DFT results

ScMnMg3N4 (space group P21/m, no. 11) / HSE06 / formation enthalpy -0.85 eV atom⁻¹
Ag2AlSn3Ge3 (space group Pmma), no spin / r²SCAN / formation enthalpy 0.04 eV atom⁻¹
B2O3 (space group Fdd2, no. 43) / r2SCAN+rVV10 / formation enthalpy -2.53 eV atom⁻¹ [experiment: B2O3 (hexagonal, P3121): formation enthalpy -2.6398 eV/atom (298 K)]
RhMn2Ti (space group P4mm, no. 99) / r²SCAN / formation enthalpy -0.44 eV atom⁻¹
CaSn2 (space group C2/m) / r2SCAN+rVV10 / formation enthalpy -0.47 eV atom⁻¹
BeB2O4 (space group I4cm, no. 108) / r²SCAN / formation enthalpy -2.65 eV atom⁻¹
WMgSrBaO6 (space group F-43m, no. 216) / r²SCAN / formation enthalpy -3.00 eV atom⁻¹
TiCr2AlN4 (space group P3m1, no. 156) / r²SCAN / formation enthalpy -1.22 eV atom⁻¹